{"compound": "Sr-Rh-Bi compound SrRhBi₂", "space_group": "Immm", "system": "(001) surface plane", "method": "r2SCAN+rVV10", "work function [eV]": 2.67}
{"compound": "yttrium titanium niobium oxide (YTiNbO₆)", "space_group": "P2₁/c", "method": "r2SCAN+U", "mass that the first step gives off as O2 [%]": 1.6}
{"compound": "K₃SbTe₃", "space_group": "P2₁3", "method": "HSE06", "calculated least direct gap [eV]": 2.39, "calculated band gap with spin-orbit coupling [eV]": 2.18}
{"compound": "La-Ni-Ru compound La₄Ni₂Ru", "space_group": "I4̄2d", "system": "(100) surface plane, no spin", "method": "r²SCAN", "surface energy [J/m2]": 0.81}
{"compound": "Sc₈C₃NCl₄", "space_group": "R3̄m", "system": "no spin", "method": "r²SCAN", "density [g/cm³]": 3.66, "cohesive energy [eV/atom]": 5.57, "states at Fermi level [per eV per atom]": 0.425}
{"compound": "Tm-Ni-Ga compound Tm₄Ni₃Ga", "space_group": "Pmm2", "system": "(001) surface plane", "method": "r²SCAN", "remark": "on the first side of (001), N next to Tm, H to Ni and Tm", "barrier to splitting adsorbed NH3 in r2SCAN [eV]": 0.60, "energy of NH3's fragments side by side in r2SCAN [eV]": -2.18, "transition-state energy for splitting NH3 in r2SCAN [eV]": -0.256}
{"compound": "SrSmAlO4", "space_group": "I4mm", "system": "(110) surface", "method": "r²SCAN", "surface energy [J/m2]": 1.40}
{"compound": "LiScS2", "space_group": "R-3m", "method": "HSE06 with spin-orbit coupling", "excess of the least direct gap over the band gap by HSE06 with spin-orbit coupling [eV]": 1.16, "narrowing of HSE06's band gap by spin-orbit coupling [eV]": 0.04}
{"compound": "Sc-Co-In compound Sc₁₂Co₅In", "space_group": "Immm", "method": "r²SCAN", "calculated band gap [eV]": 0.00}
{"compound": "Zr2V3Si4", "space_group": "Pnma", "method": "r²SCAN", "formation energy [eV/atom]": -0.82}
{"compound": "bismuth magnesium sulfide (Bi₂MgS₄)", "space_group": "R3̄m", "system": "(0001) surface plane", "method": "r2SCAN+rVV10", "surface energy [J/m2]": 0.14}
{"compound": "V2GaC", "space_group": "P63/mmc", "method": "HSE06", "calculated band gap [eV]": 0.00}